Computed values

Compound & Space group & Functional & Lattice parameter along the a axis [Å] & Unit-cell edge length c [Å] & Crystal density [g/cm³] & Average nearest-neighbour interatomic distance [Å] \\
\hline
tetragonal Al$_{3}$Ru$_{2}$ & I4/mmm, tetragonal & PBE & 3.103 & 14.34 & 6.807 & 2.558 \\